Simulation summary

We ran r2SCAN meta-GGA on an O atom (bonded to 1 In, 1 Ga and 1 Zn; 2.82 Å from the defect) at an O vacancy holding one H (charge -1; as H on metal; the missing O was bonded to 2 Ga and 1 Zn; nearest metals Ga at 1.8 Å, Ga at 1.9 Å, Zn at 2.4 Å, Zn at 3.1 Å and Zn at 3.3 Å) in a-InGaZnO4 at a low density of 5.24 g/cm³ (remark: not checked against measurements; a learned potential made the glass; metals trap two of the electrons, and in HSE06 such forms are almost never as stable as charge +1; without the cell's charged background, about 0.2 eV higher per unit of positive charge; with the core hole its sign may differ) and found that its O 1s binding energy shift without final-state effects, relative to the O average in the defect-free film is -0.14 eV and its ΔEB(O 1s, initial state) with respect to the same site in the defect-free cell is 0.28 eV.